1. LiMgAuSe₂ in #49: SevenNet-l3i5 (machine-learned potential) formation energy per atom -0.88 eV/atom
2. HfPbSe₃Te in #156: rVV10 formation energy per atom -0.51 eV/atom
3. BaLaAgS₂Se in #63: HSE06 hybrid DFT formation energy per atom -1.84 eV/atom
4. HfTa2S5Se in P3m1: r2SCAN+D3(BJ)+SOC formation energy per atom -1.38 eV/atom
5. La₆Sb₃SeS₂ in #12: MACE-MPA-0 (machine-learned potential) formation energy per atom -1.64 eV/atom
6. AlGeSi₆ in #146: DFT (PBEsol) formation energy per atom 0.16 eV/atom
7. YPt₃P in #99: optB86b-vdW formation energy per atom -1.01 eV/atom
8. AgGaS2 in R3m: DFT (PBEsol) formation energy per atom -0.37 eV/atom [experiment: AgGaS2 (I-42d): formation enthalpy = -302.8 kJ/mol (298 K, EMF)]